The (11-20) face of HfSi₂Ti (R-3m, rhombohedral) (5.7 Å slab) was studied in PET-OMAD-S (machine-learned potential), where its surface energy equals 2.10 J/m^2.
Within DFT-PBEsol, the (110) surface of LiZn (Pm-3m) (4.3 Å film) is found to have a N(E) within ~0.2 eV of EF of 0.569 states/eV per atom.
The (110) surface of zinc-blende ZnS (F-43m) (3.9 Å film) was studied in PET-OMAD-S (machine-learned potential), where its surface energy equals 0.42 J/m^2.
A thin (11-20)-oriented layer of Bi (elemental bismuth) (about 12 Å thick, with tin in place of the outermost bismuth) was studied in DFT-PBE, where its average nearest-neighbour interatomic distance equals 3.027 angstrom, its out-of-plane distance between the outermost atoms equals 8.711 angstrom and its distance from a substituted site to the nearest host atom in the film equals 3.015 angstrom.
Within r2SCAN+SOC, MoSi3C4 (P3m1) (remark: doubtful: the average over energy may be far from the value at the Fermi level itself, and can even change the other way) is found to have a N(E) within ~0.4 eV of EF of 0.279 states/eV per atom.
Within PET-OMAD-S (machine-learned potential), CGe₄Si₅ (R3m, rhombohedral) is found to have a bulk modulus K of 88 GPa.
The (11-20) face of ZnGeAs₂ (zinc germanium diarsenide) (R3m, rhombohedral) (8.0 Å slab) was studied in DFT-r2SCAN (remark: doubtful: it includes the strain energy of another functional's geometry), where its surface energy equals 0.58 J/m^2.
Within BLYP, a neutral vacant K site in K₂PtCl₄ (potassium chloroplatinite) (P4/mmm, tetragonal) (28-atom host supercell) is found to have a cell spin magnetic moment of 1 μB and a largest single-site spin moment (m_max) of 0.151 μB.
Within PET-OMAD-S (machine-learned potential), NiAs-type CuSn is found to have an E_f of -0.06 eV atom⁻¹.
In₂O₆ScY (R3, rhombohedral) was studied in DFT-PBE, where its mass density equals 5.750 g/cm3, its average nearest-neighbour interatomic distance equals 2.137 angstrom, its average distance from Sc to its 6 nearest neighbors equals 2.154 angstrom and its average distance from Y to its 6 nearest neighbors equals 2.292 angstrom.
Within DFT-PBEsol, the (110) face of Ge₂Si₂TiV (F222, orthorhombic) (8.2 Å slab) is found to have a work function of 4.18 eV.
The (100) face of CoCu₂ (C2/m, monoclinic) (18.4 Å slab) was studied in DFT-PBE, where its net magnetic moment μ equals 0.48 Bohr magnetons per atom.
Within PBE+D3(BJ), CaF₄Mg (Pmmn, orthorhombic) is found to have a cell volume per atom of 11.8 Å³ per atom.
Within DFT-PBE, the (100) face of AsFeSY (P4/nmm, tetragonal) (8.9 Å slab) is found to have a work function of 4.50 eV.
Within PBEsol+D3(BJ), the (010) face of AlAs₂Ga (Pmc2₁, orthorhombic) (13.8 Å slab) is found to have an IP of 5.10 eV.
As₃Ga₂In₂N (Pm, monoclinic) was studied in DFT-PBEsol, where its cell volume per atom equals 21.8 Å³ per atom.
Within DFT-PBEsol, Sb substituting for Ge (site 6 of 6) in SnSi2Ge3 (Cm) (1 in 18) is found to have a ΔE_sub of 0.79 eV.
Within DFT-PBE, Cu₃Ni (Pmmm, orthorhombic) is found to have a cell volume per atom of 11.6 Å³ per atom.
Within HSE06@PBE, the (101) face of CdIn₂Se₄ (cadmium indium selenide) (I-42m, tetragonal) (5.3 Å slab) is found to have an EA of 4.33 eV.
A thin (100)-oriented layer of IrRh₅ (slab thickness ca. 13 Å, Miller indices {111} in the underlying cubic lattice, Co substitution at the outermost Rh positions) was studied in DFT-PBE, where its N(E) within ~0.2 eV of EF equals 1.362 states/eV per atom, its spin polarization around the Fermi energy equals -15.06 % and its largest single-site spin moment (m_max) equals 1.972 μB.
Within DFT (LDA), Nb incorporated on the Ti sublattice in rocksalt titanium mononitride (doped with 6.25% niobium) is found to have a N(E) within ~0.4 eV of EF of 0.405 states/eV per atom.
Within DFT (LDA), a neutral V-on-Mn antisite in VMn (Pm-3m) (32-atom cell) (remark: doubtful: the average over energy may be far from the value at the Fermi level itself, and can even change the other way) is found to have a N(E) within ~0.4 eV of EF of 0.549 states/eV per atom.
Ga incorporated on the W sublattice (site 2 of 2) in MoNbSe₈W₂ (Pmm2, orthorhombic) (1 out of 4) was studied in PBE+D3(BJ), where its cell length a equals 3.383 angstrom, its lattice constant b equals 12.71 angstrom, its c-axis lattice parameter equals 5.725 angstrom, its mean dopant–neighbour distance over the 6 closest atoms equals 2.618 angstrom and its ΔV_atom/V_atom equals 2.132 %.
Within DFT (LDA), the (100) face of As₂CuY (P4/nmm, tetragonal) (7.7 Å slab) (remark: doubtful: it includes the strain energy of another functional's geometry) is found to have a surface energy of 1.31 J/m^2.